According to PET-MAD-S 1.6 (machine-learned potential), SiC3N4 (Pm, monoclinic) has a formation energy of 0.20 eV per atom.
At the HSE06 hybrid DFT level, Ti3Ni4Bi4 (I-42m, tetragonal) shows a formation energy of -0.37 eV per atom.
At the BEEF-vdW level, Ru2IrO6 (P-3m1, trigonal) (remark: doubtful: it includes the strain energy of another functional's geometry) shows a formation energy of -0.67 eV per atom.
According to r2SCAN meta-GGA, Cu2CdSiSe4 (Aem2, orthorhombic) has a formation energy of -0.37 eV per atom.
At the r2SCAN meta-GGA level, MgBeSe2 (Cm, monoclinic) shows a formation energy of -1.15 eV per atom.
At the HSE06 hybrid DFT level, BaScAu (P4/nmm) (remark: doubtful: it includes the strain energy of another functional's geometry) shows a formation energy of -0.48 eV per atom.
At the DFT (PBEsol) level, RhPd (P-3m1, trigonal) shows a formation energy of 0.07 eV per atom.
At the vdW-DF2 level, Cu2HgSiTe2S2 (Fmm2, orthorhombic) shows a formation energy of -0.23 eV per atom.
At the OFR2 level, V5Si (Cmmm, orthorhombic) (remark: doubtful: it includes the strain energy of another functional's geometry) shows a formation energy of -0.26 eV per atom.
According to N12, Pt2ZnSi2 (C2/m, monoclinic) (remark: doubtful: it includes the strain energy of another functional's geometry) has a formation energy of -0.52 eV per atom.
At the DFT (PBEsol) level, Cs4BaSrCd2As4 (I-42m, tetragonal) shows a formation energy of -0.61 eV per atom.
According to optPBE-vdW, Zn2SiSe4 (I-42d, tetragonal) (remark: doubtful: it includes the strain energy of another functional's geometry) has a formation energy of -0.46 eV per atom.
At the DFT-LDA level, InAlS2 (Pnma) shows a formation energy of -0.81 eV per atom.
When GeO2 (phase not stated) is measured, the formation enthalpy is -128.6 kcal/mol (298 K). At the MS2 level, GeO2 (C2/m) (remark: doubtful: it includes the strain energy of another functional's geometry) shows a formation energy of -1.70 eV per atom.
According to MACE-MPA-0 (machine-learned potential), a sheet of Zr4Se3Te5 (Pm) (1 layer) (remark: doubtful: it includes the strain energy of another functional's geometry) has a formation energy of -1.08 eV per atom.
At the DFT-LDA level, Sc4SbTeSeS (P2/m, monoclinic) shows a formation energy of -1.59 eV per atom.